Calculated properties

We ran r²SCAN+rVV10 on the band of the symmetric C-H stretch of CH3 bonded to N (2 modes per cell) at the reacting site before the step O-H* + O-SiMe2(NMe2)* → (O)2SiMe2* + HNMe2 (earlier: SiMe2(NMe2)2 binds at O-H and loses NMe2 as HNMe2) on amorphous SiO2 slab bearing 4.1 OH per square nanometer of surface (cell area 1.5 nm²) (remark: not checked against measurements; one small patch, and a learned potential made the glass) and found that its infrared intensity (per cell, field normal to the surface) is 100 km/mol.
We ran rev-vdW-DF2 on the reaction CHOH* → HCO* + H* on Si-terminated hexagonal MoSi2(10-11) and found that its O-H distance in the transition state (breaking bond) is 1.24 Å, its magnitude of the transition state's imaginary frequency (rigid slab) is 1223 cm-1, its net Bader charge on the adsorbate in the transition state is -1.65 e and its zero-point correction to the forward barrier is -0.17 eV.
When Sr on Hf's site next to interstitial H in HfZrO4 in Pc (polar orthorhombic phase, Hf and Zr in alternate (001) planes, charge -3, C1 symmetry, local vibrational mode: the highest of 3) is calculated with DFT-r2SCAN, the isotope shift of the harmonic wavenumber (D in place of the defect's H) is -419.6 cm-1 and the harmonic H/D wavenumber ratio (D in place of the defect's H) is 1.399.
When AlCl on Al/Ni-terminated NiAl(110) is calculated with detailed balance with unit sticking on RPBE//rev-vdW-DF2 (remark: the same calculation in rev-vdW-DF2 missed its lab check on binding energies), the log10 of the desorption rate constant in s⁻¹ (200 °C) is -4.9, the log10 of the desorption rate constant in s⁻¹ (300 °C) is -1.3 and the log10 of the desorption rate constant in s⁻¹ (400 °C) is 1.1.
We ran r²SCAN+rVV10 on a single Cu adatom on Si(100)-(2×1), with one Cl on each dimer atom (remark: this method missed its lab check on metal adatoms; the adatom is metastable, as it's lower once it enters or rearranges the surface; may depend on the cell and k-mesh) and found that its adsorption energy from the free atom (negative if bound) is -2.216 eV.
We ran unimolecular rate theory on CCSD(T)//PBE0-D3(BJ) on gaseous IrCp(CO)2 (10 Pa in N2 carrier gas at 100 Pa) (remark: the same calculation in ωB97M-V missed its lab check on main-group rates; the fastest channel needs a change of spin, so may be far slower; a ground state's spin is unsure) and found that its log10 of an upper bound on the total one-step unimolecular decomposition rate in s⁻¹ (100 °C) is -21.0, its log10 of an upper bound on the total one-step unimolecular decomposition rate in s⁻¹ (200 °C) is -12.7, its log10 of an upper bound on the total one-step unimolecular decomposition rate in s⁻¹ (300 °C) is -7.2, its log10 of an upper bound on the total one-step unimolecular decomposition rate in s⁻¹ (400 °C) is -3.4 and its temperature at which an upper bound on the total one-step unimolecular decomposition rate reaches 0.01 s⁻¹ is 445 °C.
When an arsenic vacancy in cubic BAs in F-43m (ground-state structure at each charge state q) is calculated with DFT-r2SCAN (remark: the same atoms are lower as another defect; the spin is unsure; not checked against measurements), the transition level above valence band (0/-1) is 0.77 eV, the pressure coefficient of the transition level's height above the valence band (0/-1) is -3 meV/GPa and the pressure coefficient of the transition level's depth below the conduction band (0/-1) is -4 meV/GPa.
When the gas-phase dissociative electron attachment e⁻ + SiH(OEt) → SiH⁻ + OEt is calculated with B2GP-PLYP-D3(BJ)//ωB97X-D3(BJ) (remark: not checked against measurements; a structure keeps a stray imaginary mode), the thermochemical threshold energy at 0 K is 3.50 eV.
When rhenium incorporated on the silicon sublattice in beta-Si3N4 (spin state with total moment 2 μB for defect charge +1 and 1 μB for defect charge 0) is calculated with HISS (remark: such values missed their lab check), the vertical emission energy if radiative (electron capture at charge +1) is 3.41 eV, the vertical photoionization energy (electron release from charge 0) is 4.74 eV, the vertical emission energy if radiative (hole capture at charge 0) is 1.89 eV and the vertical photoionization energy (hole release from charge +1) is 3.22 eV.
We ran DFT-r2SCAN on GB diffusion of Si in the Σ5 (310)[001] symmetric tilt GB of fcc Cu (remark: this method missed its lab check) and found that its activation energy including any defect formation (along [001]) is 0.68 eV, its activation energy including any defect formation (along [1-30]) is 1.23 eV, its activation energy in the easiest direction minus the bulk's is -1.14 eV and its activation energy in the easiest direction minus the bulk's, plus the segregation energy is -1.48 eV.
We ran HSE06-D3(BJ)//r²SCAN+rVV10 on the reaction SiH2Cl2(g) → SiHCl2* + H* (dissociative adsorption; SiHCl2 goes to the P atom and H to the Si atom) at the two atoms of one dimer (bare Si and bare P) on clean Si(001)-(2×1) (2.36 nm² surface cell) (remark: not checked against measurements; its electronic state is in doubt) and found that its adsorption energy before reaction (negative if bound) is -0.64 eV and its reaction energy (from the separated reactants to the product) is -1.72 eV.
We ran rev-vdW-DF2//r²SCAN+rVV10 on the reaction MoO2Cl2 → MoO2Cl* + Cl* (dissociative adsorption) on Ru(0001) with a 0.25 ML p(2×2) O overlayer in hcp hollow sites (1.01 nm² surface cell) (remark: r2SCAN+rVV10 missed its lab check on barriers; a barrierless path may exist; the path was followed in a higher electronic state) and found that its activation barrier (from the adsorbed state) is 0.27 eV, its transition-state energy (relative to the separated reactants) is -1.70 eV and its reverse barrier is 0.30 eV.
We ran ωB97M-V/SMD//B3LYP-D4 on the fourth transition state in the aqueous cleavage of the Si-N bond of Si(NH2)3-NHSiH3 (a cluster model of silicon nitride) by water (helped by H3PO4) (3 further explicit waters, etchant at 1 mol/L, associative path; at this point: H transfer) and found that its Si-N Wiberg bond order (bond to the leaving group) is 0.61, its intrinsic atomic orbital charge on the central Si is 1.74 e and its intrinsic atomic orbital charge on the leaving N is -1.08 e.
We ran B2GP-PLYP-D3(BJ)//ωB97X-D3(BJ) on gas-phase IrH(CO)2 fragmentation yielding IrH(CO) and CO (remark: not checked against measurements) and found that its bond dissociation energy at 0 K is 2.15 eV.
When an interstitial hydrogen atom in monoclinic HfO2 (charge 0, spin 1/2, about C1 symmetry, nucleus: Hf with 7 O at 2.04 to 2.25 Å, 4.29 Å from the atom with the most spin) is calculated with PBEsol on HSE06 geometries (remark: this charge is never the stable one), the net spin on the atom (in its Voronoi cell) is 0.008 electrons.
We ran r²SCAN+rVV10 on a single Ru adatom on fcc Co(111) (remark: this method missed its lab check on barriers) and found that its hopping diffusion barrier in the easiest direction is 0.036 eV.
When polar orthorhombic (Pca21) Hf0.5Zr0.5O2 with Y on 12.5% of the cation sites and Nb on 12.5% of the cation sites (stress-free, one quasi-random Hf12Zr12Y4Nb4O64 cell, single domain, axis 1 the long one and 3 along the polarization as counted from fluorite) is calculated with r²SCAN+rVV10 (remark: not checked against measurements), the piezoelectric constant d33 is -2.9 pm/V, the piezoelectric constant d31 is -4.6 pm/V, the piezoelectric constant d32 is -2.7 pm/V, the piezoelectric constant d15 is -3.7 pm/V, the piezoelectric constant d24 is 9.2 pm/V and the piezoelectric constant d33,f of a clamped film (along c) is -5.04 pm/V.
We ran RPBE on H at the coincidence interface of Rh(111) with N-terminated TiN(111) (one solute atom per 1.00 nm², matched at 16:13 surface cells, rotated by 13.9°, TiN strained by -0.4% and -0.4%) (remark: not checked against measurements; an idealized interface, with no sites tried inside the TiN) and found that its segregation energy from an interstitial site in bulk Rh (negative if bound) (most stable site) is -0.02 eV.
We ran B2GP-PLYP-D3(BJ)//ωB97X-D3(BJ) on the gas-phase electron–RuO2H collision process yielding the Ru(O)H⁺ fragment ion, a neutral O atom and 2 free electrons (remark: not checked against measurements; a ground state's spin is unsure) and found that its thermochemical threshold energy at 0 K is 14.54 eV.
We ran B3LYP-D4/C-PCM on the first transition state in the aqueous cleavage of the Si-N bond of Si(OH)2-NH in the ring Si(OH)2NH(SiH2NH)2 (a cluster model of silicon nitride) by F⁻ (3 further explicit waters, etchant at 1 mol/L, associative path; at this point: Si-F forms) and found that its Si-N distance (bond to the leaving group) is 1.754 Å, its magnitude of the imaginary frequency is 66 cm-1, its Si-F distance (forming bond) is 2.100 Å and its angle between the forming bond and the bond to the leaving group is 80 degrees.
We ran PBEsol on r²SCAN geometries on iron on the indium site at the (10-10) inversion domain boundary (IDB*) in hexagonal indium nitride (InN) in P63mc (defect charge of 0) (remark: not checked against measurements) and found that its segregation energy (on the site nearest the fault plane, negative if bound) is -0.053 eV and its segregation energy (on the lowest site near the fault, negative if bound) is -0.085 eV.
We ran DD-PBE0 on HSE06 geometries on a gallium vacancy in cubic GaP (charge 0, spin 3/2, about Td symmetry, nucleus: P with 3 Ga at 2.36 Å, with the most spin, mean of 4 alike) (remark: the isotropic part lacks core polarization) and found that its isotropic ³¹P hyperfine coupling a is 137 MHz and its axial ³¹P hyperfine coupling b (A∥ = a + 2b) is 53.7 MHz.
We ran rev-vdW-DF2//r²SCAN+rVV10 on the reaction [I]* + Hf(NMe2)4 → NMe2* + [I]Hf(NMe2)3 (Hf(NMe2)4 = tetrakis(dimethylamido)hafnium) at a full inhibitor layer of iodoethane (bound by EtI → C2H4* + I* + ½ H2; 2.7 per nm²) on pristine W(110) (1.48 nm² supercell) (remark: not checked against measurements; the separated products may be too high) and found that its reaction energy (from the separated reactants to the separated products) is 0.72 eV.
We ran B2GP-PLYP-D3(BJ)//ωB97X-D3(BJ) on the gas-phase dissociation AlH(vinyl) → AlH + C2H3 (remark: not checked against measurements) and found that its bond dissociation energy at 0 K is 2.38 eV.
We ran ωB97M-V//ωB97X-D3(BJ) on the gas-phase dissociative electron attachment e⁻ + EtNH2 → CH3CHNH2 + H⁻ (parent molecule: ethylamine) (remark: not checked against measurements) and found that its thermochemical threshold energy at 0 K is 3.08 eV.
When the gas-phase reaction Zn(C2H5)Br → ZnHBr + C2H4 is calculated with r²SCAN+rVV10//PBE0-D3(BJ) (remark: the same calculation in ωB97M-V missed its lab check on main-group barriers), the activation enthalpy at 298 K (one step) is 199.0 kJ/mol.
When an In atom (bonded to 6 O; 2.71 Å from the defect) at interstitial H (charge -1; as a hydroxyl; nearest metals In at 2.6 Å, In at 2.7 Å, In at 2.7 Å, In at 2.8 Å and In at 2.9 Å) in amorphous-phase In2O3 is calculated with DFT-r2SCAN (remark: such values missed their lab check, which had only other elements; a learned potential made the glass; it may ionize in a larger cell; metals trap two of the electrons, and in HSE06 such forms are almost never as stable as charge +1), the quadrupole coupling C_Q of ¹¹⁵In is 247 MHz and the field-gradient asymmetry η is 0.80.
We ran r²SCAN with HSE06 band edges on an interstitial palladium atom in hexagonal La2O3 in P-3m1 (remark: a further charge may be stable; a lower state may be missing) and found that its highest stable charge is 4 e and its lowest stable charge is 0.00 e.
We ran transition-state theory on r²SCAN+rVV10 on bis(ethylbenzene)molybdenum adsorbed on a full inhibitor layer of bis(dimethylamino)dimethylsilane (bound by SiMe2(NMe2)2 → SiC4H12N* + C2H6N*; 1.1 per nm²), less one molecule per cell, on clean TiN(100) (1.78 nm² supercell) (remark: not checked against measurements; a structure isn't fully relaxed; with estimated vibrations) and found that its Arrhenius activation energy of molecular desorption (250 °C) is 0.90 eV, its log10 of the prefactor of molecular desorption in s⁻¹ (250 °C) is 18.7, its log10 of the rate constant of molecular desorption in s⁻¹ (150 °C) is 7.9, its log10 of the rate constant of molecular desorption in s⁻¹ (250 °C) is 10.0 and its log10 of the rate constant of molecular desorption in s⁻¹ (350 °C) is 11.4.
When the H_O substitution in the W(110)/amorphous HfO2/W(110) sandwich containing 6.2 extra O per nm² (1.3 Å from the outermost atomic plane of the electrode at interface 1, coordinated by 1 Hf and 2 W, 8.8×10¹³ cm⁻²) is calculated with DFT-HSE06 (remark: one site in one model; not checked against measurements), the formation energy at the electrode's Fermi level (against H2 molecules and O2 molecules) is 3.58 eV.
When interstitial hydrogen in amorphous indium gallium zinc oxide (In:Ga:Zn = 5:1:6) (site-averaged value) is calculated with HISS (remark: a learned potential made the glass; not checked against measurements; only 8 of 28 sites gave a value; in r2SCAN it would probably ionise first at some sites; a larger cell would probably lower r2SCAN's barrier at most sites), the lowest single-hop barrier (charge -1, from H on metal to a hydroxyl) is 1.38 eV.
We ran scalar-relativistic ωB97M-V on a neutral Cd atom interacting with a neutral Hg atom in vacuum (lowest potential curve found, separated-atom asymptote set to zero) (remark: not checked against measurements) and found that its interaction energy (0.4 Å apart) is 8443.5 eV, its interaction energy (0.45 Å apart) is 5891.8 eV, its interaction energy (0.5 Å apart) is 4249.3 eV, its interaction energy (0.6 Å apart) is 2371.5 eV, its interaction energy (0.7 Å apart) is 1371.7 eV and its interaction energy (0.8 Å apart) is 815.0 eV.